Simulation summary

Calculations on substrate-free 1L-GaSe with one adsorbed H atom with HSE06 (remark: the same atoms are lower as another defect; such sites, shapes and spins missed their lab check) yield a height of the H atom above the sheet's outer atomic plane (charge 0) of 1.20 Å, a Bader charge of the H atom (charge 0) of -0.07 e, a net spin moment (charge -1) of 0.0 μB, a distance from the H atom to its nearest neighbour, Ga (charge -1) of 1.56 Å, a height of the H atom above the sheet's outer atomic plane (charge -1) of 2.20 Å and a Bader charge of the H atom (charge -1) of -0.36 e.